Calculated properties

LAK on r2SCAN geometries run on amorphous In-Ga-Zn oxide (In:Ga:Zn = 2:1:1), O atom (neighbours Ga at 1.90 Å (which has 4 O), Zn at 1.92 Å (4 O), In at 2.12 Å (5 O), In at 2.40 Å (6 O); 2.36 Å from the defect) at interstitial H (charge 0; as H on metal; nearest metals Zn at 1.7 Å, In at 2.5 Å, Ga at 2.6 Å, In at 2.7 Å and In at 2.7 Å) (remark: a learned potential made the glass; this form is never the stable one in HSE06) finished: net s spin on the atom (in its PAW sphere) = 0.006 electrons, net p spin on the atom (in its PAW sphere) = 0.101 electrons
HSE06 on r2SCAN geometries run on amorphous 5:1:6 indium-gallium-zinc oxide, In atom (neighbours O at 2.09, 2.15, 2.15, 2.16 and 2.24 Å; nearest metal Zn at 2.99 Å; 5.34 Å from the defect) at an O vacancy (charge +1; the missing O was bonded to 3 In and 1 Zn; nearest metals Zn at 1.8 Å, In at 2.3 Å, In at 2.5 Å, In at 2.8 Å and In at 2.9 Å) (remark: a learned potential made the glass; it may ionize in a larger cell; this form is never the stable one in HSE06) finished: net s spin on the atom (in its PAW sphere) = 0.004 electrons, net p spin on the atom (in its PAW sphere) = 0.002 electrons, net d spin on the atom (in its PAW sphere) = 0.001 electrons
HSE06 on r2SCAN geometries run on amorphous 1:1:4 indium-gallium-zinc oxide, In atom (neighbours O at 2.11, 2.13, 2.14, 2.22 and 2.27 Å; H at 1.98 Å; nearest metal Zn at 3.15 Å; 1.98 Å from the defect) at interstitial H (charge 0; as H on metal; nearest metals Zn at 1.7 Å, In at 2.0 Å, Zn at 2.7 Å, In at 2.8 Å and Zn at 3.2 Å) (remark: a learned potential made the glass; the structure isn't a minimum in HSE06; this form is never the stable one in HSE06) finished: net s spin on the atom (in its PAW sphere) = -0.013 electrons, net p spin on the atom (in its PAW sphere) = -0.004 electrons, net d spin on the atom (in its PAW sphere) = 0.019 electrons
r2SCAN run on amorphous oxide of Ga and Zn in the atomic ratio 2:1, O atom (neighbours Ga at 1.91 Å (which has 3 O), Ga at 1.98 Å (4 O), Zn at 2.09 Å (4 O), Zn at 2.28 Å (4 O); 3.56 Å from the defect) at an O vacancy holding one H (charge 0; as H on metal; the missing O was bonded to 2 Ga and 1 Zn; nearest metals Ga at 1.7 Å, Ga at 2.1 Å, Zn at 2.2 Å, Ga at 3.1 Å and Ga at 3.3 Å) (remark: a learned potential made the glass; it may ionize in a larger cell; this form is never the stable one in HSE06) finished: net s spin on the atom (in its PAW sphere) = 0.013 electrons, net p spin on the atom (in its PAW sphere) = 0.068 electrons
HSE06 on r2SCAN geometries run on amorphous oxide of Ga and Zn in the atomic ratio 1:2, Zn atom (neighbours O at 1.88, 1.91 and 1.92 Å; nearest metal Zn at 2.79 Å; 2.1 Å from the defect) at an O vacancy (charge +1; the missing O was bonded to 1 Ga and 3 Zn; nearest metals Zn at 2.0 Å, Zn at 2.1 Å, Zn at 2.3 Å, Zn at 3.0 Å and Ga at 3.0 Å) (remark: a learned potential made the glass; this form is never the stable one in HSE06) finished: net s spin on the atom (in its PAW sphere) = 0.014 electrons, net p spin on the atom (in its PAW sphere) = 0.030 electrons, net d spin on the atom (in its PAW sphere) = 0.019 electrons
r2SCAN run on amorphous oxide of In and Zn in the atomic ratio 1:5, Zn atom (neighbours O at 1.86, 1.90 and 1.95 Å; nearest metal Zn at 2.68 Å; 2.42 Å from the defect) at an O vacancy (charge +1; the missing O was bonded to 1 In and 3 Zn; nearest metals Zn at 2.0 Å, In at 2.0 Å, Zn at 2.3 Å, Zn at 2.4 Å and Zn at 3.6 Å) (remark: a learned potential made the glass; this form is never the stable one in HSE06) finished: net s spin on the atom (in its PAW sphere) = 0.003 electrons, net p spin on the atom (in its PAW sphere) = 0.010 electrons, net d spin on the atom (in its PAW sphere) = 0.007 electrons
LAK on r2SCAN geometries run on amorphous InGaZnO4, O atom (neighbours Ga at 1.79 Å (which has 3 O), Zn at 1.97 Å (5 O), Zn at 2.00 Å (5 O); 2.6 Å from the defect) at an O vacancy (charge +1; the missing O was bonded to 1 In, 1 Ga and 2 Zn; nearest metals Ga at 1.9 Å, Zn at 2.0 Å, In at 2.5 Å, Zn at 2.6 Å and Zn at 3.3 Å) (remark: a learned potential made the glass; it may ionize in a larger cell; this form is never the stable one in HSE06) finished: net s spin on the atom (in its PAW sphere) = 0.006 electrons, net p spin on the atom (in its PAW sphere) = 0.060 electrons
HSE06 on r2SCAN geometries run on amorphous oxide of Ga and Zn in the atomic ratio 5:1, O atom (neighbours Ga at 1.87 Å (which has 5 O), Zn at 1.87 Å (4 O), Ga at 1.88 Å (3 O); 3.17 Å from the defect) at an O vacancy (charge +1; the missing O was bonded to 3 Ga; nearest metals Ga at 2.0 Å, Ga at 2.4 Å, Ga at 2.5 Å, Ga at 3.1 Å and Zn at 3.5 Å) (remark: a learned potential made the glass; this form is never the stable one in HSE06) finished: net s spin on the atom (in its PAW sphere) = 0.007 electrons, net p spin on the atom (in its PAW sphere) = 0.066 electrons
r2SCAN run on non-crystalline Ga2O3, Ga atom (neighbours O at 1.82, 1.86, 1.92, 1.99 and 2.21 Å; nearest metal Ga at 3.09 Å; 4.5 Å from the defect) at an O vacancy (charge +1; the missing O was bonded to 3 Ga; nearest metals Ga at 1.8 Å, Ga at 1.8 Å, Ga at 2.8 Å, Ga at 3.1 Å and Ga at 3.6 Å) (remark: a learned potential made the glass; this form is never the stable one in HSE06) finished: net s spin on the atom (in its PAW sphere) = 0.004 electrons, net p spin on the atom (in its PAW sphere) = 0.003 electrons, net d spin on the atom (in its PAW sphere) = 0.001 electrons
HSE06 on r2SCAN geometries run on amorphous oxide of Ga and Zn in the atomic ratio 1:5, Zn atom (neighbours O at 1.94, 1.95, 1.98 and 2.00 Å; nearest metal Zn at 2.70 Å; 4.2 Å from the defect) at an O vacancy (charge +1; the missing O was bonded to 2 Ga and 1 Zn; nearest metals Ga at 1.4 Å, Ga at 1.7 Å, Zn at 2.6 Å, Zn at 3.1 Å and Zn at 3.2 Å) (remark: a learned potential made the glass; the structure isn't a minimum in HSE06; this form is never the stable one in HSE06) finished: net s spin on the atom (in its PAW sphere) = 0.002 electrons, net p spin on the atom (in its PAW sphere) = 0.005 electrons, net d spin on the atom (in its PAW sphere) = 0.004 electrons
LAK on r2SCAN geometries run on amorphous In-Zn oxide (In:Zn = 1:1), O atom (neighbours Zn at 1.97 Å (which has 4 O), Zn at 2.04 Å (4 O), Zn at 2.07 Å (4 O), In at 2.12 Å (4 O); 3.04 Å from the defect) at an O vacancy (charge +1; the missing O was bonded to 4 In; nearest metals In at 2.1 Å, In at 2.3 Å, In at 2.4 Å, In at 2.4 Å and Zn at 3.3 Å) (remark: a learned potential made the glass; it may ionize in a larger cell; this form is never the stable one in HSE06) finished: net s spin on the atom (in its PAW sphere) = 0.006 electrons, net p spin on the atom (in its PAW sphere) = 0.051 electrons
LAK on r2SCAN geometries run on amorphous In-Ga-Zn oxide (In:Ga:Zn = 1:3:2), O atom (neighbours Ga at 1.85 Å (which has 4 O), Ga at 1.96 Å (5 O), In at 2.17 Å (4 O); 3.23 Å from the defect) at an O vacancy (charge +1; the missing O was bonded to 2 In and 2 Zn; nearest metals In at 2.0 Å, Zn at 2.1 Å, Zn at 2.3 Å, In at 2.8 Å and Zn at 3.2 Å) (remark: a learned potential made the glass; this form is never the stable one in HSE06) finished: net s spin on the atom (in its PAW sphere) = 0.007 electrons, net p spin on the atom (in its PAW sphere) = 0.086 electrons
LAK on r2SCAN geometries run on amorphous In-Zn oxide (In:Zn = 1:2), O atom (neighbours Zn at 2.03 Å (which has 5 O), In at 2.15 Å (6 O), Zn at 2.17 Å (5 O), In at 2.20 Å (5 O); 2.46 Å from the defect) at interstitial H (charge 0; as H on metal; nearest metals Zn at 2.2 Å, In at 2.5 Å, In at 2.6 Å, In at 2.9 Å and Zn at 3.0 Å) (remark: a learned potential made the glass; the structure isn't a minimum in HSE06; this form is never the stable one in HSE06) finished: net s spin on the atom (in its PAW sphere) = 0.002 electrons, net p spin on the atom (in its PAW sphere) = 0.077 electrons
r2SCAN run on amorphous 2:3:1 indium-gallium-zinc oxide, O atom (neighbours In at 2.12 Å (which has 5 O), In at 2.22 Å (5 O), In at 2.24 Å (6 O), In at 2.36 Å (4 O); 3.19 Å from the defect) at an O vacancy (charge +1; the missing O was bonded to 1 In and 2 Ga; nearest metals Ga at 1.8 Å, In at 1.9 Å, Ga at 2.8 Å, Ga at 3.2 Å and Ga at 3.6 Å) (remark: a learned potential made the glass; this form is never the stable one in HSE06) finished: net s spin on the atom (in its PAW sphere) = 0.005 electrons, net p spin on the atom (in its PAW sphere) = 0.060 electrons
r2SCAN run on amorphous In-Ga-Zn oxide (In:Ga:Zn = 3:1:2), In atom (neighbours O at 2.07, 2.13, 2.17, 2.17, 2.46 and 2.61 Å; nearest metal In at 3.27 Å; 4.53 Å from the defect) at interstitial H (charge 0; as H on metal; nearest metals Zn at 1.7 Å, Zn at 1.8 Å, Zn at 3.0 Å, In at 3.6 Å and In at 3.7 Å) (remark: a learned potential made the glass; the structure isn't a minimum in HSE06; this form is never the stable one in HSE06) finished: net s spin on the atom (in its PAW sphere) = -0.002 electrons, net p spin on the atom (in its PAW sphere) = -0.001 electrons, net d spin on the atom (in its PAW sphere) = 0.001 electrons
LAK on r2SCAN geometries run on amorphous In-Ga-Zn oxide (In:Ga:Zn = 5:1:3), In atom (neighbours O at 2.09, 2.10, 2.15, 2.15 and 2.27 Å; nearest metal Zn at 3.09 Å; 5.23 Å from the defect) at an O vacancy (charge +1; the missing O was bonded to 3 In and 1 Zn; nearest metals Zn at 1.8 Å, In at 2.2 Å, In at 2.3 Å, In at 2.5 Å and In at 3.6 Å) (remark: a learned potential made the glass; it may ionize in a larger cell; this form is never the stable one in HSE06) finished: net s spin on the atom (in its PAW sphere) = 0.002 electrons, net p spin on the atom (in its PAW sphere) = 0.000 electrons, net d spin on the atom (in its PAW sphere) = 0.000 electrons